Calculated properties

bulk solid LaF3 in P-3c1, etch reaction LaF3(s) + N2H4(g) → LaF3(N2H4)(g) by rev-vdW-DF2//r2SCAN+rVV10 (remark: only r2SCAN+rVV10 has a lab check's verdict) -> energy change of the overall reaction per etched atom 2.92 eV
reaction Rh(MeCp)(chd)(g) + 12 NH3(g) → Rh(s) + 12 HCN(g) + 39/2 H2(g), chd: 1,3-cyclohexadiene by ωB97M(2) with measured sublimation enthalpies (remark: the same calculation in ωB97M-V missed its lab check) -> heat of reaction at 298 K (ΔH) 20.87 eV
low-density amorphous structure of InGaZnO4 at 5.53 grams per cubic centimetre, Zn atom (bonded to 4 O; 3.99 Å from the defect) at an O vacancy holding one H (charge +1; as H on metal; the missing O was bonded to 2 In and 1 Ga; nearest metals In at 2.1 Å, In at 2.2 Å, Ga at 2.9 Å, Zn at 3.8 Å and Zn at 4.1 Å) by r²SCAN (remark: such values missed their lab check; a learned potential made the glass) -> nuclear quadrupole coupling constant C_Q of ⁶⁷Zn -23.0 MHz, asymmetry η_Q of the quadrupole coupling tensor 0.15
formation of the Rh(CO)⁻ product ion from gas-phase Rh(CO)(NO)⁻ by NO loss by ωB97M-V//ωB97X-D3(BJ) (remark: not checked against measurements; the double hybrid and the other functionals disagree; spin-contaminated) -> dissociation energy D_0 2.06 eV